First-principles data

Compound & Symmetry & System & Functional & Remark & Result \\
\hline
clean monoclinic HfO₂(001) surface & - & surface Hf atom (bonded to 6 O and H; 1.0 Å below the adsorbate-free surface's top heavy atom) beside reacted SiH3(NiPr2) (split into C6H16NSi (on Hf and O) and H (on Hf)), adsorbed at an areal density of 0.95/nm² & PBEsol ΔSCF on r²SCAN+rVV10 geometries & its lab check passed, but had no case like this; the surface is metastable, as it has a lower form; other products may be lower; less sure for a transition metal in a compound & Hf 4f7/2 binding energy shift relative to the substrate peak -0.23 eV \\
cubic MgZn₇Se₈ & F4̄3m, no. 216 & Hf incorporated on the Mg sublattice (Hf_Mg), chemically ordered alloy & DD-RSH-CAM & - & PL FWHM (300 K, hole capture, initial charge +1) 0.30 eV \\
wurtzite AlN & - & vanadium incorporated on the Al sublattice, total magnetic moment 1 μB for q = +1 and 2 μB for q = 0 & r²SCAN + one-dimensional multiphonon theory with HSE06 coupling & other routes probably dominate; depends on where the coupling is taken; such values missed their lab check badly, and real capture can be far faster & direct MPE hole capture cross section at room temperature (initial charge 0) 5e-21 cm² \\
[Zr(C₃H₃O₄)(OH)(H₂O)₄]2+ in water & - & pentagonal bipyramidal, singlet, ligand bound by 2 carboxyl O, protonated at carboxyl O; ligand, in any protonation state: malonate & ωB97M-V/SMD//B3LYP-D4 with no outer waters & - & IAO partial charge of Zr 1.78 e; IAO charge on the malonate ligand -0.36 e; hydroxide ligand IAO charge -0.29 e; mean net charge per inner-sphere water molecule in the intrinsic atomic orbital basis 0.22 e; IAO charge on the most positive H 0.451 e \\